Computed values

Ti3Pt2Si in P4/mmm
functional: PET-OMat-S (machine-learned potential)
lowest optical phonon at the zone centre (negative if imaginary): 60.93 cm⁻¹

SrMgCu2Si2 in P-3m1
functional: r²SCAN
volume: 18.2 Å³ per atom

Sc2SeSCl2 in Pmm2
functional: HSE06+D3
highest zone-centre vibration of the computed cell: 339.7 cm⁻¹
energy of mixing from ScSCl and ScSeCl in the Pmmn structure: 10.15 meV/atom

BaPbHf2O6 in Imm2
functional: r²SCAN
remark: doubtful
hole mass (harmonic mean over directions): 1.143 m_e

PtPdSi in F-43m
functional: GGA-PBEsol
bulk modulus: 207 GPa

Ba4H4AtCl3 in I4mm
functional: SCAN+rVV10
mean electron effective mass: 0.54 electron masses

Cu2CdPbS2Se2 in Fmm2, with the lattice vectors of Cu2CdVS2Se2
functional: r²SCAN
density of states within about 0.2 eV of the Fermi level: 0.103 states/eV per atom

InScN2 in I-42d
functional: GGA-PBEsol
lowest optical phonon at the zone centre (negative if imaginary): 132.2 cm⁻¹
mean electronic relative permittivity: 6.773
long-wavelength refractive index (mean over directions): 2.603
birefringence (extraordinary less ordinary index): 0.011

Ta3Mo2WB6 in C2
functional: rev-vdW-DF2
remark: doubtful: it includes the strain energy of another functional's geometry
energy of mixing from TaMoB2 and TaWB2 in the Amm2 structure: -1.377 meV/atom

ScHfAu2 in Fm-3m
functional: PET-OMat-S (machine-learned potential)
formation energy: -0.62 eV per atom

Mg2TiO4 in P-3m1, shear strain of +3% between the [1-100] and [0001] directions
functional: rigid-ion Morse (force field)
energy relative to the unstrained cell: 1.554 meV/atom
shear stress: 1.422 GPa

NbCoSi in F-43m
functional: GGA-PBEsol
lowest optical phonon at the zone centre (negative if imaginary): 293.2 cm⁻¹
mean lattice thermal conductivity at 300 K: 40.38 W/(m K)
mean lattice thermal conductivity at 300 K with a single isotope of each element: 40.65 W/(m K)

Sr2GeO4 in Ama2
functional: HSE06+BSE
refractive index at 589 nm with excitons: 1.900

SrCoO6Cl in P312
functional: DD-RSH-CAM
calculated smallest direct gap: 6.405 eV

Be2Si2P3Sb in C2
functional: r²SCAN
hole mass (harmonic mean over directions): 0.293 m_e
highest zone-centre vibration of the computed cell: 572.3 cm⁻¹

RuPtAl2 in Pmmm
functional: GGA-PBEsol
transverse speed of sound in a polycrystal: 3.046 km/s
elastic Debye temperature: 424.4 K

LaCo2SiAs in I4mm
functional: r²SCAN
density of states within about 0.2 eV of the Fermi level: 0.505 states/eV per atom
spin polarisation near the Fermi level: -4.79 %
largest spin moment on one atom: 0.925 μB

Al2Se5 in I4/m, +2% uniaxial strain along [100], other dimensions held
functional: GGA-PBEsol
remark: without LO-TO splitting
highest zone-center phonon frequency: 399 cm⁻¹

SnTaAsO6 in P312
functional: SOGGA
mean electron effective mass: 0.83 electron masses

BaNi3 in R-3m, uniaxial [0001] strain of -1%
functional: HSE
volume: 18.9 Å³ per atom

TaTiMo2 in Cmmm
functional: r²SCAN
formation energy: -0.07 eV per atom

CsRbH4N2 in Pm, with the lattice vectors of CsKH4N2
functional: rMS-RPBEl
calculated band gap: 2.83 eV

RbNa2H3 in Immm
functional: LDA
remark: doubtful
mean electron effective mass: 0.60 electron masses

Ag2CO3 in P2_1/m, shear strain of +1.5% between the [001] and [010] directions
functional: PET-OMat-S+D3(BJ) (machine-learned potential)
remark: without LO-TO splitting
highest zone-center phonon frequency: 1482 cm⁻¹

Y5SbP4 in Immm, +6.75% shear strain between [010] and [001]
functional: SevenNet-0 (machine-learned potential)
lowest optical phonon at the zone centre (negative if imaginary): 56.47 cm⁻¹

TeSe2 in R-3m, uniaxial [1-100] strain of +0.5%
functional: r2SCAN+D3(BJ)
volume: 28.0 Å³ per atom

CsKHgO2 in I4mm
functional: r²SCAN
volume: 25.5 Å³ per atom

Pd3FeZn2 in P4/mmm
functional: HSEsol
remark: doubtful: the run may have ended in a false, metastable or unconverged electronic or spin state
density of states within about 0.2 eV of the Fermi level: 0.225 states/eV per atom
spin polarisation near the Fermi level: -22.11 %

KNa2H3 in Immm
functional: r2SCAN+D3(BJ)
remark: doubtful
hole mass (harmonic mean over directions): 1.901 m_e

HIrS2 in R3m
functional: MACE-MPA-0 (machine-learned potential)
remark: doubtful: it relaxed to a cell whose proportions differ from the given one's by over 8%
shear modulus (Hill average): 17.50 GPa
Young's modulus (Hill average): 46.01 GPa
elastic constant C11: 151.6 GPa
elastic constant C12: 56.88 GPa
elastic constant C13: 6.76 GPa
elastic constant C33: 36.30 GPa

KNa2MgH5 in Immm
functional: PET-OMat-S (machine-learned potential)
volume: 14.2 Å³ per atom

V2CrFe in Fm-3m
functional: r²SCAN
lowest optical phonon at the zone centre (negative if imaginary): 259.7 cm⁻¹